First-principles data

crystal & symmetry & case & theory & remark & result & experimental value \\
\hline
MgO2Zn & R-3m & +2.4% [0001] uniaxial strain, lateral dimensions fixed & rigid-ion Morse (force field) & - & energy relative to the unstrained cell 5.382 meV/atom; uniaxial stress, positive in tension 7.656 GPa & - \\
Ge5N8Si & I-4 & - & HSE06@PBE & - & theoretical smallest direct gap 3.641 eV & - \\
NbFeCo3Cu3 & P-4m2 & -1.2% uniaxial strain along [001] & PBEsol & - & density of states within about 0.2 eV of the Fermi level 0.596 states/eV per atom; spin polarisation near the Fermi level -66.49 %; largest spin moment on one atom 2.811 μB; energy relative to the unstrained cell 0.873 meV/atom; uniaxial stress, positive in tension -1.870 GPa & - \\
La2YLuO6 & P3m1 & P3m1 order with 30% unlike pairs & SevenNet-0 (machine-learned potential) & - & energy relative to the P3m1 order with 20% unlike pairs -1.868 meV/atom & - \\
Ag3Al4Ni & R3 & - & PBEsol & - & volume 15 Å³/atom & - \\
Co3Nb2Ru3 & P-4m2 & +0.5% strain applied along the [100] axis & PBEsol & - & lattice constant c 7.396 Å; density 10.65 g/cm³; mean distance to the nearest neighbour 2.609 Å; shortest distance from Nb to its first shell of neighbours 2.594 Å; longest distance from Nb to its first shell of neighbours 2.671 Å; mean transverse strain -0.188 % & - \\
CoGe2Ni3Si2 & Pmm2 & - & PET-OMat-S (machine-learned potential) & doubtful & formation energy -0.3 eV/atom & - \\
Sb2Se3 & Pnma & +1.5% strain applied along the [010] axis & LDA & - & theoretical smallest direct gap 0.719 eV & unstrained Sb2Se3 (orthorhombic, Pnma): smallest direct gap = 1.17 eV (298 K) \\
InO6Pb2Re & Fm-3m & - & PBE & - & density of states within about 0.2 eV of the Fermi level 0.326 states/eV per atom; spin polarisation near the Fermi level 98.45 %; largest spin moment on one atom 1.559 μB & - \\
3C-CSi & F-43m & +3% strain applied along the [110] axis & SevenNet-l3i5 (machine-learned potential) & - & energy relative to the unstrained cell 9.354 meV/atom; uniaxial stress, positive in tension 9.557 GPa & - \\
LaSe & Fm-3m & fixed LaS cell & PBEsol & - & density of states within about 0.2 eV of the Fermi level 0.513 states/eV per atom; mean Fermi velocity 7.746 10⁵ m/s & - \\
Al2PSb & P-4m2 & - & MACE-MPA-0 (machine-learned potential) & - & elastic constant C44 44.76 GPa; Poisson's ratio (Hill average) 0.294; Vickers hardness (empirical estimate) 5.202 GPa; longitudinal speed of sound in a polycrystal 5.832 km/s; transverse speed of sound in a polycrystal 3.152 km/s; elastic Debye temperature 359.4 K & - \\
Pb3Ge3WO12 & R3 & - & rSCAN & doubtful: it includes the strain energy of another functional's geometry & formation energy -1.7 eV/atom & - \\
C2Ge3PbSi4 & R3m & +1.2% biaxial strain parallel to (0001) & rev-vdW-DF2 & - & density of states within about 0.2 eV of the Fermi level 0.222 states/eV per atom; energy relative to the unstrained cell 2.649 meV/atom; mean in-plane stress, positive in tension 2.149 GPa & - \\
YGaN2 & P4/mmm & - & PBEsol & doubtful & density of states within about 0.2 eV of the Fermi level 0.141 states/eV per atom & - \\
Ge3Si & C2/m & +3% strain applied along the [001] axis & Tersoff (force field) & - & energy relative to the unstrained cell 8.558 meV/atom; uniaxial stress, positive in tension 4.157 GPa & - \\
O6Pb2SnTi & Fm-3m & - & r²SCAN & - & volume 13 Å³/atom & - \\
orthorhombic tridymite (SiO2) & C2221 & - & vdW-DF-cx & doubtful: it includes the strain energy of another functional's geometry & formation energy -2.6 eV/atom & SiO2 (phase not stated): formation enthalpy = -910.9 kJ/mol (298.15 K, solid) \\
GdRh6Si4 & P-6m2 & - & PBE+U & - & formation energy -1.0 eV/atom & - \\
GeSi3W2 & Amm2 & +3% biaxial strain parallel to (100) & PBEsol & - & volume 14 Å³/atom & - \\
half-Heusler FeSbTa & - & +3% strain applied along the [110] axis & LDA & doubtful & hole mass (harmonic mean over directions) 0.935 m_e & - \\
O6SSeSr2 & Pm & - & PBE & - & volume 15 Å³/atom & - \\
CdNiTe2 & Cm & - & PBEsol & - & volume 27 Å³/atom & - \\
beta-H2NiO2 & - & +1.5% biaxial strain parallel to (0001) & HSE06 & - & magnetic moment 0.4 μB/atom & - \\